α-cristobalite SiO2(101) pre-covered with 4.9 F/nm² and then loaded with 4.9 HF/nm², recoil ejection of H from the surface, kick along the outward normal to the H atom and not to its ligands, which has 1 H-F bond to the surface or its ligands and lies 1.16 Å below the highest atom, 1.63 nm² cell at 0 K, one trajectory after a recoil of 7.445 eV, the departing fragment being the kicked atoms with any ligands that hung on them, less any that have broken away / r2SCAN molecular dynamics / greatest force pulling the departing fragment back 0.91 eV/Å / rise of the departing fragment at the greatest force 0.05 Å
amorphous HfO2 with an OH surface density of 6.7 per nm², recoil ejection of Hf from the surface, kick along the outward normal to the Hf atom, which has 7 Hf-O bonds to the surface and lies 4.27 Å below the highest atom, 1.19 nm² cell at 0 K, one trajectory after a recoil of 27.55 eV, the departing fragment being the kicked atoms with any ligands that hung on them, less any that have broken away / r2SCAN molecular dynamics (remark: a learned potential made the glass) / greatest force pulling the departing fragment back 9.76 eV/Å / rise of the departing fragment at the greatest force 3.72 Å
surface obtained by adding 13.7 H atoms per nm² to bare Cu(111), recoil ejection of CuH from the surface, CuH incl. shared ligands, outward surface-normal recoil of 5.716 eV (one trajectory), 9 Cu-Cu, 2 Cu-H, 2 H-Cu surface bonds, Cu 0.79 Å below the top atom, 0.66 nm² cell, 0 K, fragment: kicked atoms plus attached ligands, detached ones removed / r2SCAN molecular dynamics / greatest force pulling the departing fragment back 2.37 eV/Å / rise of the departing fragment at the greatest force 1.84 Å
Si(100)(2×1) with H–Si–Si–H dimers after taking up 3.4 × 10¹⁴ HF/cm², recoil ejection of F from the surface, kick along the outward normal to the F atom, which has 1 F-Si bond to the surface and is outermost, 1.18 nm² cell at 0 K, one trajectory after a recoil of 5.929 eV, the departing fragment being the kicked atoms with any ligands that hung on them, less any that have broken away / r2SCAN molecular dynamics (remark: may be off, as the trajectory didn't conserve energy well) / greatest force pulling the departing fragment back 4.55 eV/Å / rise of the departing fragment at the greatest force 1.64 Å